First-principles data

According to rev-vdW-DF2, Hf4Ni7PdSn4 (space group P-43m) (remark: doubtful: it includes the strain energy of another functional's geometry) has a ΔH_mix relative to HfPd2Sn (Fm-3m) and HfNi2Sn (Fm-3m) of 10.62 meV atom⁻¹.
According to r2SCAN, RhPdAs (space group P4/nmm) has a volume per atom of 15.5 Å^3/atom.
At the r2SCAN level, KV2Br3Cl3 (space group Cm) shows a heat of formation of -1.67 eV/atom.
At the vdW-DF-C09 level, GeSi2 (space group Amm2) shows a calculated largest Eg near the Fermi energy of 0.323 eV and a calculated HOMO-LUMO gap of 0.323 eV.
At the r²SCAN+rVV10 level, VP2O7 (space group P2_1) shows a calculated largest Eg near the Fermi energy of 1.222 eV and a calculated HOMO-LUMO gap of 0.600 eV.
At the PBEsol level, Y8P3S4 (space group C2/m) shows a DOS within ~0.4 eV of EF of 0.354 states/eV per atom.
According to HSE06, Mn at the Ti position (site 1 of 2) in ordered Ta1.5Nb0.5TiC3 (space group P3m1) (1 in 8) has a DOS within ~0.4 eV of EF of 0.275 states/eV per atom, a spin polarization near the Fermi level of 7.95 %, a total spin magnetic moment of the cell of 3.804 Bohr magnetons and a maximum local spin moment of 3.668 Bohr magnetons.
At the HSE12 level, the (010) facet of potassium tribromide (space group P-1) (12.3 Å film) shows a calculated bandgap of 2.02 eV.
According to PBEsol+DMFT, the (100) surface of SrNbIr (space group P4/nmm) (6.8 Å film) has a calculated bandgap of 0.00 eV.
According to HSE06, a neutral N interstitial in Co3Cu2 (space group Cm) (30-atom cell, Cu-rich) (remark: doubtful: it includes the strain energy of another functional's geometry) has an energy of formation of 0.93 eV.
According to PET-OMat-S (machine-learned potential), Pt4Mg5Ga (space group C2/m) has a bulk elastic modulus of 92 GPa.
At the HSE06 level, the (100) facet of CaRuGa2 (space group Pnma) (7.3 Å film) (remark: doubtful: it includes the strain energy of another functional's geometry) shows a surface energy per unit area of 1.30 J/m².
According to HISS, MnFe2Si (space group Fm-3m) (remark: doubtful: the run may have ended in a false, metastable or unconverged electronic or spin state) has a DOS within ~0.4 eV of EF of 0.561 states/eV per atom, a spin polarization near the Fermi level of -53.97 % and a maximum local spin moment of 3.142 Bohr magnetons.
At the HSE06 level, a neutral Ca vacancy (site 3 of 3) in Ca5Mg4Y (space group P4/mmm) (40-atom cell) shows a DOS within ~0.4 eV of EF of 0.872 states/eV per atom.
At the r2SCAN level, ordered Zr0.5Ti0.5O2 (space group P2/c) shows a heat of formation of -3.58 eV/atom. In the lab, ZrTiO4 (Pbcn) shows a formation enthalpy of -2024.1 kJ/mol (298 K).
According to r²SCAN+rVV10, Nb at the Zr position in MgZrNi2Bi2 (space group Fdd2) (1 in 4) has a substitution energy E_sub of 1.81 eV.